Ba5Ga5Pb (P-6m2), r2SCAN structure; PBEsol; vF (Fermi-surface average): 4.45 ×10⁵ m/s
TaBe2 (Fd-3m, No. 227), DFT-r2SCAN optimised crystal structure; PBEsol; vF (Fermi-surface average): 3.37 ×10⁵ m/s
YMgCu4 (F-43m, No. 216), DFT-r2SCAN optimised crystal structure; r2SCAN with spin–orbit coupling; vF (Fermi-surface average): 5.80 ×10⁵ m/s
V3PN (Cmcm, No. 63), r2SCAN-relaxed structure, a < c < b; LAK; vF (Fermi-surface average): 3.24 ×10⁵ m/s
B19 MoIr, relaxed using the r2SCAN functional, b the shortest axis and c the longest; HSE06; vF (Fermi-surface average): 7.84 ×10⁵ m/s
Bi2Nb3S6 (P63/mcm), r2SCAN structure; LAK; vF (Fermi-surface average): 4.16 ×10⁵ m/s
LuTe3 (Cmcm, No. 63), r2SCAN-relaxed structure, a < c < b; LAK (remark: without dispersion, so weakly bound layers or chains may lie too far apart); vF (Fermi-surface average): 15.9 ×10⁵ m/s
Nb3Te4 (P6_3/m, No. 176), DFT-r2SCAN optimised crystal structure; r2SCAN with spin–orbit coupling (remark: without dispersion, so weakly bound layers or chains may lie too far apart); vF (Fermi-surface average): 2.55 ×10⁵ m/s
ZrBe5 (P6/mmm), r2SCAN structure; r2SCAN; vF (Fermi-surface average): 5.11 ×10⁵ m/s
BaZn5 (Cmcm, No. 63), r2SCAN-optimized geometry, lattice parameters a > b > c; r2SCAN; vF (Fermi-surface average): 6.07 ×10⁵ m/s
YNiAl3 (Pnma, No. 62), relaxed using the r2SCAN functional, b the shortest axis and c the longest; r2SCAN; vF (Fermi-surface average): 5.17 ×10⁵ m/s
L12 YPt3, DFT-r2SCAN optimised crystal structure; r2SCAN; vF (Fermi-surface average): 5.63 ×10⁵ m/s